Calculated properties

Calculations on lithium scandium niobium nitride (LiSc2NbN4) (Fmm2) with DFT (r2SCAN) yield an energy offset between the first and second valence bands of 1.41 eV.